Simulation summary

fluorite-type SiO2
functional: non-SCC DFTB (tight binding)
E − E(P1): 1569 meV per atom